Computed values

Pt5Pd in Cmmm
functional: r2SCAN
volume: 15.2 A^3/atom

Rb2NaIrF6 in Fm-3m
functional: r2SCAN
volume: 15.4 A^3/atom